* ThZr2I6 in P63/mcm: HSE06 calculated energy gap 0.82 eV
* Cu3SCl in Pm-3m: r2SCAN formation energy per atom -0.17 eV per atom
* MgVO₃ in Pnma: r2SCAN maximum magnetic moment on an individual atom 0.71 μ_B, net magnetization 0.20 T, energetic preference for ferromagnetism over the lowest-lying alternative ordering 1 meV per magnetic atom
* MnV2O4 in I41/a, start: HSE06: spin-polarised G0W0@HSE06 (with PBE+U's spin-orbit coupling added) G0W0(HSE06) quasiparticle gap including SOC 3.09 eV, exchange splitting of the conduction band minimum from G0W0 on top of HSE06 including spin-orbit coupling 0.14 eV, E(lowest empty d) − E_CBM (G₀W₀/HSE06 + SOC) 0.00 eV
* NbI₂Cl₂ in Immm: r2SCAN+rVV10 (remark: the magnetic order is undecided) maximum magnetic moment on an individual atom 0.27 μ_B, net magnetization 0.00 T, magnitude of the spin polarisation of the Fermi-level density of states 0.0 %, energetic preference for ferromagnetism over the lowest-lying alternative ordering -3 meV per magnetic atom
* K2PdTe2 in Immm: r2SCAN volumetric mass density 4.46 g/cm^3, signed distance to the hull of all other phases (positive above) -32 meV atom⁻¹, atomisation energy per atom 3.02 eV per atom
* ZnCoO2 in Pna21: r2SCAN+U formation energy per atom -1.47 eV per atom
* Ca2MgP2 in Pnma, gap: HSE06, wavelength: 589, thickness: 500: r2SCAN calculated E_P at the smallest direct gap 0.00 eV
* NaY₂CuTe₄ in R3m: r2SCAN+rVV10 average volume per atom 29.4 Å³/atom
* Cu₂Ti₂O₅ in C2/m: DD-r2SCANH with spin-orbit coupling calculated energy gap 2.43 eV
* NbIr₃ in Pm3̄m: r2SCAN calculated energy gap 0.00 eV
* Tl₂HgSe₂ in C2/m: HSE06 calculated smallest direct band-gap energy E_g,dir 1.25 eV